DFT (PBEsol) gives Rb3ReO4 in Imm2 (+1.2% uniaxial strain along [001]) a longest distance from Re to its first shell of neighbours of 1.820 Å and a mean transverse strain of -0.179 %.

r2SCAN+D3(BJ) gives Mo2VReS8 in Imm2 a longest distance from Re to its first shell of neighbours of 2.374 Å.

DFT (r2SCAN) gives Mo3ReSn4W4 in Amm2 a longest distance from Re to its first shell of neighbours of 3.182 Å.